r2SCAN+rVV10 predicts that tetragonal Mo5Si3 in I4/mcm has a cohesive energy of 5.97 eV per atom.
r2SCAN+rVV10 gives NbFeSb half-Heusler a cohesive energy of 5.10 eV per atom.